Simulation summary

glassy InGaZnO4, Ga atom (bonded to 4 O; 2.68 Å from the defect) at interstitial H (charge -1; as a hydroxyl; nearest metals Ga at 2.4 Å, Ga at 2.5 Å, Ga at 2.7 Å, In at 2.8 Å and Ga at 2.9 Å) by HSE06 on r2SCAN geometries (remark: such values missed their lab check; a learned potential made the glass; it may ionize in a larger cell; metals trap two of the electrons, and in HSE06 such forms are almost never as stable as charge +1) => ⁷¹Ga QCC (C_Q) 21.5 MHz